{"compound": "MnPd3Pt2", "space_group": "C2", "method": "DFT (r2SCAN)", "remark": "not the ground state", "ΔH_f [eV/atom]": -0.31}